Calculated properties

MoVPtWSe8 (P2) by r2SCAN+rVV10 (remark: doubtful: the cell and its end members may not have kept one structure) => enthalpy of mixing ΔH_mix from the P2 end members MoVPt2Se8 and MoVW2Se8 31.34 meV per atom